First-principles data

We ran ωB97M-V//ωB97X-D3(BJ) on the gas-phase dissociation YCl3(OH2)⁺ → YCl3 + H2O⁺ (remark: not checked against measurements) and found that its dissociation energy at 0 K is 3.63 eV.